At the DFT (r2SCAN) level, CuNiSi [P6_3/mmc, #194] shows an average volume per atom of 11.2 A^3/atom.
According to DFT (r2SCAN), Al4C3NV8 [P-3m1, #164] has a heat of formation of -0.66 eV atom⁻¹.
At the DFT (r2SCAN) level, Na2O [Fm-3m, #225] shows a D_calc of 2.48 g cm⁻³, an energy relative to competing phases of -383 meV per atom and an atomisation energy per atom of 3.02 eV atom⁻¹. As measured, it has a density of 2.39 g/cm³ (fluorite, X-ray) and a cohesive energy of 210.8 kcal/mol (atomization energy per formula unit).
At the r2SCAN+rVV10 level, a C2KTe2Th2(20-3) slab [C2/m, #12] shows an E_vac − E_F of 2.89 eV.